First-principles data

crystal; symmetry; method; interband contribution to ε2 at 3 eV; interband contribution to ε2 at 5 eV
Mg₄Au₂Ga₅; P2/m; DFT-r2SCAN; 10; 2.9
Mg₅Ag₄; P6₃/mcm; DFT-r2SCAN; 5.5; 1.6